Mo(110), with half a layer of O in threefold hollows (2×1), recoil ejection of Mo from the surface, kick along the outward normal to the Mo atom, which has 10 Mo-Mo and 2 Mo-O bonds to the surface and lies 1.12 Å below the highest atom, 1.12 nm² cell at 0 K, one trajectory after a recoil of 11.75 eV; r2SCAN molecular dynamics; greatest force pulling the Mo back 4.86 eV/Å; rise of the Mo at the greatest force 0.50 Å; angle of its flight from the normal (as the Mo comes clear) 29 degrees; kinetic energy of its lateral motion (as the Mo comes clear) 0.24 eV; kinetic energy of the slab (as the Mo comes clear) 1.70 eV; largest displacement in the slab (as the Mo comes clear) 0.50 Å